Calculations on CdSn3Cu2O6 in P4mm with r²SCAN (remark: doubtful) yield a largest local spin magnetic moment μ_spin of 0.239 μB.